Simulation summary

Task: estimate the DFT-LDA result for OsAu₅ in Cmmm.
Answer: density of states within about 0.2 eV of the Fermi level 0.822 states/eV per atom

Q: What does r2SCAN meta-GGA give for Zr₄GaGeC₂ in P-6m2?
A: The density of states within about 0.2 eV of the Fermi level is 0.335 states/eV per atom.